At the DFT-r2SCAN level, CaNiGa2 in Cmcm shows a one-dimensional r.m.s. amplitude of vibration of calcium atoms at 0 K of 0.053 angstrom, a one-dimensional r.m.s. amplitude of vibration of nickel atoms at 0 K of 0.044 angstrom and a one-dimensional r.m.s. amplitude of vibration of gallium atoms at 0 K of 0.045 angstrom.

According to DFT-r2SCAN, orthorhombic Sc₄AsTe₃ in Cmmm has a one-dimensional r.m.s. amplitude of vibration of scandium atoms at 0 K of 0.051 angstrom, a one-dimensional r.m.s. amplitude of vibration of arsenic atoms at 0 K of 0.042 angstrom and a one-dimensional r.m.s. amplitude of vibration of tellurium atoms at 0 K of 0.038 angstrom.

According to DFT-r2SCAN, monoclinic Ag₃GeP₇ in P2₁/m has a one-dimensional r.m.s. amplitude of vibration of silver atoms at 0 K of 0.044 angstrom, a one-dimensional r.m.s. amplitude of vibration of germanium atoms at 0 K of 0.043 angstrom and a one-dimensional r.m.s. amplitude of vibration of phosphorus atoms at 0 K of 0.048 angstrom.

According to DFT-r2SCAN, YPd2O4 in I41/a has a one-dimensional r.m.s. amplitude of vibration of yttrium atoms at 0 K of 0.036 angstrom, a one-dimensional r.m.s. amplitude of vibration of palladium atoms at 0 K of 0.032 angstrom and a one-dimensional r.m.s. amplitude of vibration of oxygen atoms at 0 K of 0.052 angstrom.

At the r2SCAN+U+rVV10 level, CdCl2-type NiI₂ shows a one-dimensional r.m.s. amplitude of vibration of nickel atoms at 0 K of 0.049 angstrom and a one-dimensional r.m.s. amplitude of vibration of iodine atoms at 0 K of 0.042 angstrom.

At the r2SCAN+U level, orthorhombic perovskite NaCoF₃ shows a one-dimensional r.m.s. amplitude of vibration of sodium atoms at 0 K of 0.069 angstrom, a one-dimensional r.m.s. amplitude of vibration of cobalt atoms at 0 K of 0.041 angstrom and a one-dimensional r.m.s. amplitude of vibration of fluorine atoms at 0 K of 0.066 angstrom.

According to DFT-r2SCAN, tetragonal EuMnSbF in P4/nmm has a one-dimensional r.m.s. amplitude of vibration of europium atoms at 0 K of 0.039 angstrom, a one-dimensional r.m.s. amplitude of vibration of manganese atoms at 0 K of 0.048 angstrom, a one-dimensional r.m.s. amplitude of vibration of antimony atoms at 0 K of 0.039 angstrom and a one-dimensional r.m.s. amplitude of vibration of fluorine atoms at 0 K of 0.065 angstrom.

At the r2SCAN+rVV10 level, monoclinic MnSnSe₄ in P2/m shows a one-dimensional r.m.s. amplitude of vibration of manganese atoms at 0 K of 0.044 angstrom, a one-dimensional r.m.s. amplitude of vibration of tin atoms at 0 K of 0.040 angstrom and a one-dimensional r.m.s. amplitude of vibration of selenium atoms at 0 K of 0.044 angstrom.

At the DFT-r2SCAN level, trigonal CaPdIrO₆ in P3̄1c shows a one-dimensional r.m.s. amplitude of vibration of calcium atoms at 0 K of 0.049 angstrom, a one-dimensional r.m.s. amplitude of vibration of palladium atoms at 0 K of 0.031 angstrom, a one-dimensional r.m.s. amplitude of vibration of iridium atoms at 0 K of 0.028 angstrom and a one-dimensional r.m.s. amplitude of vibration of oxygen atoms at 0 K of 0.055 angstrom.

At the DFT-r2SCAN level, trigonal Ho₂O₂S in P3̄m1 shows a one-dimensional r.m.s. amplitude of vibration of holmium atoms at 0 K of 0.029 angstrom, a one-dimensional r.m.s. amplitude of vibration of oxygen atoms at 0 K of 0.052 angstrom and a one-dimensional r.m.s. amplitude of vibration of sulfur atoms at 0 K of 0.047 angstrom.

At the DFT-r2SCAN level, YAuIn in P-62m shows a one-dimensional r.m.s. amplitude of vibration of yttrium atoms at 0 K of 0.040 angstrom, a one-dimensional r.m.s. amplitude of vibration of gold atoms at 0 K of 0.035 angstrom and a one-dimensional r.m.s. amplitude of vibration of indium atoms at 0 K of 0.038 angstrom.

According to r2SCAN+U, orthorhombic Mg₂MnO₄ in Cmmm has a one-dimensional r.m.s. amplitude of vibration of magnesium atoms at 0 K of 0.049 angstrom, a one-dimensional r.m.s. amplitude of vibration of manganese atoms at 0 K of 0.034 angstrom and a one-dimensional r.m.s. amplitude of vibration of oxygen atoms at 0 K of 0.050 angstrom.

According to DFT-r2SCAN, orthorhombic Ba₄AgCuO₆ in Cmcm has a one-dimensional r.m.s. amplitude of vibration of silver atoms at 0 K of 0.039 angstrom, a one-dimensional r.m.s. amplitude of vibration of barium atoms at 0 K of 0.037 angstrom, a one-dimensional r.m.s. amplitude of vibration of copper atoms at 0 K of 0.038 angstrom and a one-dimensional r.m.s. amplitude of vibration of oxygen atoms at 0 K of 0.063 angstrom.

At the DFT-r2SCAN level, YScO3 in Ibca shows a one-dimensional r.m.s. amplitude of vibration of yttrium atoms at 0 K of 0.034 angstrom, a one-dimensional r.m.s. amplitude of vibration of scandium atoms at 0 K of 0.041 angstrom and a one-dimensional r.m.s. amplitude of vibration of oxygen atoms at 0 K of 0.054 angstrom.

According to DFT-r2SCAN, hexagonal Y₂AgAuO₄ in P6̄m2 has a one-dimensional r.m.s. amplitude of vibration of silver atoms at 0 K of 0.049 angstrom, a one-dimensional r.m.s. amplitude of vibration of yttrium atoms at 0 K of 0.039 angstrom, a one-dimensional r.m.s. amplitude of vibration of gold atoms at 0 K of 0.037 angstrom and a one-dimensional r.m.s. amplitude of vibration of oxygen atoms at 0 K of 0.055 angstrom.

According to DFT-r2SCAN, CoCr2Se4 in C2/m has a one-dimensional r.m.s. amplitude of vibration of cobalt atoms at 0 K of 0.050 angstrom, a one-dimensional r.m.s. amplitude of vibration of chromium atoms at 0 K of 0.043 angstrom and a one-dimensional r.m.s. amplitude of vibration of selenium atoms at 0 K of 0.040 angstrom.

At the r2SCAN+rVV10 level, Sr2OTe in P4/nmm shows a one-dimensional r.m.s. amplitude of vibration of strontium atoms at 0 K of 0.044 angstrom, a one-dimensional r.m.s. amplitude of vibration of oxygen atoms at 0 K of 0.060 angstrom and a one-dimensional r.m.s. amplitude of vibration of tellurium atoms at 0 K of 0.041 angstrom.

At the DFT-r2SCAN level, hexagonal ZrMn₆Sn₆ in P6/mmm shows a one-dimensional r.m.s. amplitude of vibration of zirconium atoms at 0 K of 0.041 angstrom, a one-dimensional r.m.s. amplitude of vibration of manganese atoms at 0 K of 0.046 angstrom and a one-dimensional r.m.s. amplitude of vibration of tin atoms at 0 K of 0.038 angstrom.

At the DFT-r2SCAN level, cubanite (CuFe₂S₃) in Pnma shows a one-dimensional r.m.s. amplitude of vibration of copper atoms at 0 K of 0.052 angstrom, a one-dimensional r.m.s. amplitude of vibration of iron atoms at 0 K of 0.047 angstrom and a one-dimensional r.m.s. amplitude of vibration of sulfur atoms at 0 K of 0.052 angstrom.

According to DFT-r2SCAN, cubic Ce₂Ac₂O₇ in Fd3̄m has a one-dimensional r.m.s. amplitude of vibration of cerium atoms at 0 K of 0.030 angstrom, a one-dimensional r.m.s. amplitude of vibration of actinium atoms at 0 K of 0.030 angstrom and a one-dimensional r.m.s. amplitude of vibration of oxygen atoms at 0 K of 0.062 angstrom.

According to r2SCAN+rVV10, NaPb2LaS4 in I4/mmm has a one-dimensional r.m.s. amplitude of vibration of sodium atoms at 0 K of 0.075 angstrom, a one-dimensional r.m.s. amplitude of vibration of lead atoms at 0 K of 0.038 angstrom, a one-dimensional r.m.s. amplitude of vibration of lanthanum atoms at 0 K of 0.038 angstrom and a one-dimensional r.m.s. amplitude of vibration of sulfur atoms at 0 K of 0.057 angstrom.

According to DFT-r2SCAN, monoclinic BaSr₃Zr₄O₁₂ in Pm has a one-dimensional r.m.s. amplitude of vibration of barium atoms at 0 K of 0.035 angstrom, a one-dimensional r.m.s. amplitude of vibration of strontium atoms at 0 K of 0.043 angstrom, a one-dimensional r.m.s. amplitude of vibration of zirconium atoms at 0 K of 0.032 angstrom and a one-dimensional r.m.s. amplitude of vibration of oxygen atoms at 0 K of 0.061 angstrom.

At the DFT-r2SCAN level, orthorhombic LiZnAsO₄·H₂O in Pna2₁ shows a one-dimensional r.m.s. amplitude of vibration of lithium atoms at 0 K of 0.083 angstrom, a one-dimensional r.m.s. amplitude of vibration of zinc atoms at 0 K of 0.046 angstrom, a one-dimensional r.m.s. amplitude of vibration of hydrogen atoms at 0 K of 0.170 angstrom, a one-dimensional r.m.s. amplitude of vibration of arsenic atoms at 0 K of 0.038 angstrom and a one-dimensional r.m.s. amplitude of vibration of oxygen atoms at 0 K of 0.070 angstrom.

According to r2SCAN+rVV10, RbNdSe2 in R-3m has a one-dimensional r.m.s. amplitude of vibration of rubidium atoms at 0 K of 0.051 angstrom, a one-dimensional r.m.s. amplitude of vibration of neodymium atoms at 0 K of 0.037 angstrom and a one-dimensional r.m.s. amplitude of vibration of selenium atoms at 0 K of 0.044 angstrom.